Ge4SnSSe4 (R3m) was studied in PET-MAD-S 1.6 (machine-learned potential) (remark: doubtful: it relaxed to a cell whose proportions differ from the given one's by over 8%), where its polycrystalline shear modulus in the Voigt-Reuss-Hill approximation equals 19.28 GPa, its modulus of elasticity (Hill average) equals 47.31 GPa, its C11 equals 77.47 GPa, its C12 equals 20.50 GPa, its C13 equals 24.13 GPa and its C33 equals 22.79 GPa.
Within PET-OMAD-S (machine-learned potential), Ni2NbTa (P4/mmm) is found to have a polycrystalline shear modulus in the Voigt-Reuss-Hill approximation of 65.47 GPa, a modulus of elasticity (Hill average) of 177.0 GPa, a C11 of 286.3 GPa, a C12 of 144.1 GPa, a C13 of 160.0 GPa and a C33 of 294.4 GPa.